First-principles data

Task: estimate the LDA result for Ag2CuSbTe4 (space group I-42m) (+2% uniaxial strain along [100]).
Answer: lowest zone-centre optic mode frequency (negative when imaginary) 38.69 cm^-1

Q: What does r2SCAN+D3(BJ) give for InSbSeTe2 (space group C2/m) (+1% uniaxial strain parallel to [010])?
A: The strain energy is 0.529 meV/atom and the uniaxial normal stress (compression negative) is 0.556 GPa.

Q: What does rVV10 give for ReSSe (space group P-3m1)?
A: The C33 is 50.33 GPa, the C44 is 5.37 GPa and the νH is 0.289.

Task: estimate the PBEsol result for LaAlS2 (space group Pmn2_1).
Answer: B0 68 GPa

Task: estimate the PBEsol result for BaYPt2 (space group Amm2).
Answer: νH 0.297, polycrystalline longitudinal sound velocity 2.720 km/s, vt (polycrystal) 1.461 km/s and Debye characteristic temperature from elastic data 166.0 K

Q: What does PBEsol give for ordered Sr0.5Ca0.5Si2 (space group P-3m1) (remark: doubtful)?
A: The Drude plasma frequency for light polarized along c is 2.673 eV.

Q: What does HSE06 give for ordered Ta0.5Nb0.5Bi (space group Pmm2) ((010) biaxial strain, ε = +2%)?
A: The volume is 22.8 Å³/atom.

Task: estimate the PBEsol result for ordered In0.25Al0.5Ga0.25Sb (space group I-4).
Answer: formation enthalpy -0.10 eV/atom

Q: What does r2SCAN give for SrLu2S4 (space group Fd-3m)?
A: The lowest zone-centre optic mode frequency (negative when imaginary) is 54.87 cm^-1, the orientationally averaged electronic relative permittivity εr,∞ is 4.641, the orientationally averaged refractive index in the long-wavelength limit is 2.154 and the extraordinary minus ordinary refractive index is 0.000.

Task: estimate the HSE06 result for Cs2PdBr3Cl (space group Amm2).
Answer: calculated bandgap 2.97 eV

Experiment gives LiYF4 (I41/a) a band gap of 10.5 eV.
Task: estimate the LDA result for LiYF4 (space group P4/mmm).
Answer: calculated bandgap 7.02 eV

Q: What does PBEsol give for Pt3Al (space group P-6m2)?
A: The ρλ product along [001] is 17.31 10⁻¹⁶ Ω m².

Q: What does PET-OMat-S+D3(BJ) (machine-learned potential) give for 4H-gallium selenide (+2% strain along the [1-100] axis, no transverse cell relaxation)?
A: The lowest zone-centre optic mode frequency (negative when imaginary) is 11.81 cm^-1.

Task: estimate the RS-DDH result for ordered Hf0.25Zr0.5Ti0.25O2 (space group P-42m) ((100) biaxial strain, ε = -0.5%).
Answer: calculated Eg (direct) 5.436 eV

Q: What does PBEsol give for ZrAuCuZn (space group F-43m)?
A: The C44 is 44.91 GPa, the Drude plasma energy ħω_p averaged over directions is 4.169 eV, the product of resistivity and electron mean free path, averaged over directions is 16.17 10⁻¹⁶ Ω m², the νH is 0.416, the polycrystalline longitudinal sound velocity is 4.072 km/s and the vt (polycrystal) is 1.542 km/s.

Task: estimate the PBEsol result for TaVSn (space group Imma).
Answer: average DOS within approximately ±0.2 eV of the Fermi level 0.796 states/eV per atom, shear modulus (VRH average) 72.92 GPa, E_Hill 191.9 GPa, νH 0.316, polycrystalline longitudinal sound velocity 4.883 km/s and vt (polycrystal) 2.533 km/s

Q: What does PET-MAD-S 1.6 (machine-learned potential) give for CaSc2PdPt (space group Cmcm)?
A: The B0 is 77 GPa.

Q: What does PET-MAD-S 1.6 (machine-learned potential) give for ScZr4Cd (space group Cmmm) (on the lattice of ScZr4In)?
A: The lowest zone-centre optic mode frequency (negative when imaginary) is 96.81 cm^-1.

Task: estimate the PBEsol result for NiAl5 (space group P-3m1) (remark: without LO-TO splitting).
Answer: highest phonon wavenumber at q = 0 (without LO–TO splitting) 340 cm^-1

Task: estimate the r2SCAN+D3(BJ)-ATM result for ScCu2YO4 (space group P-3m1).
Answer: static dielectric constant κ 12.5

Q: What does r2SCAN give for Zr2ZnGa3 (space group R-3m)?
A: The lattice constant a is 5.257 angstrom, the unit-cell parameter c is 12.65 angstrom, the volumetric mass density is 7.521 g/cc and the mean nearest-neighbour (NN) spacing is 2.745 angstrom.

Task: estimate the PBEsol result for YLuBiO2 (space group I4mm).
Answer: calculated bandgap 0.00 eV

Q: What does AM05 give for Fe3GaAl2 (space group P4/mmm) (under biaxial strain of -3.6% in the (001) plane, other dimensions fixed)?
A: The total magnetic moment per atom is 0.33 μ_B/atom.

Q: What does PET-OMat-S+D3(BJ) (machine-learned potential) give for ordered In0.4Al0.6P0.8As0.2 (space group Imm2)?
A: The Debye characteristic temperature from elastic data is 376.4 K.